First-principles data

| Crystal | Space group | Case | Functional | V/N [Å³/atom] |
|---|---|---|---|---|
| Y2Br4ICl | Cm | - | MACE-MPA-0+D3(BJ) (machine-learned potential) | 36 |
| monoclinic AgCuS6Sc2Sn2 | Cm, #8 | [100] axis strained uniaxially by -1% | r2SCAN | 22 |
| FeRu3Cu2Al6 | I4mm | - | PET-OMat-S (machine-learned potential) | 13 |
| monoclinic AlB2Ga2P5 | Cm, #8 | - | r2SCAN | 17 |